Calculated properties

amorphous SiO2 with 4.1 OH per nm², band of the wag of CH2 bonded to C and Si (one mode per cell) at the reacting site after the step O-H* + O-Si(nPr)Cl2* → (O)2Si(nPr)Cl* + HCl (earlier: Si(nPr)Cl3 binds at O-H and loses Cl as HCl), 1.5 nm² cell by rev-vdW-DF2 (remark: such values missed their lab check in r2SCAN+rVV10; one small patch, and a learned potential made the glass; the product may have lower forms) => harmonic frequency 1199 1/cm